DFT results

Experiment gives CdO (rocksalt, Fm-3m) a smallest direct gap of 2.3 eV (optical band gap). With SCAN, we obtain for tetragonal CdO (I4/m, #87) a calculated min. direct gap of 0.545 eV.

Calculations on Mn4Pt4BiSb3 (P-43m) with hybrid DFT (HSE06) yield a N(E) within ~0.4 eV of EF of 0.297 states/eV per atom, a spin polarisation near the Fermi level of 25.85 % and a maximum local spin moment of 4.435 μ_B.

With DFT (PBEsol), we obtain for CdCN2 (R-3m) a directionally averaged lattice thermal conductivity κL at room temperature of 5.899 W/(m·K) and a mean κ_lat of the monoisotopic crystal at room temperature of 5.944 W/(m·K).

With r2SCAN+D4, we obtain for monoclinic ordered Cu2Al0.5Ga0.5S3 (Cm, #8) (+1.2% (001) biaxial strain) an average volume per atom of 18.2 Å³ per atom.

With hybrid DFT (HSE06), we obtain for tetragonal ordered MgS0.4Te0.6 (I-4m2, #119) a calculated min. direct gap of 3.131 eV.

With vdW-DF3-opt2, we obtain for monoclinic In2PbGeTe2 (Cm, #8) (+3% (001) biaxial strain) a calculated VBM–CBM gap of 0.00 eV.

With DFT (PBEsol), we obtain for triclinic ordered In1.5Ga0.5S2Te (P1, #1) a transverse elastic wave velocity in the polycrystal of 1.568 km/s and a θD^el of 169.7 K.

Calculations on orthorhombic Mg2ZnO3 (Immm, #71) with DFT-LDA yield an average volume per atom of 10.1 Å³ per atom.